## Ni₅Pt₆Co in Cmmm, orthorhombic
DFT-PBEsol results
energy of formation: -0.09 eV/atom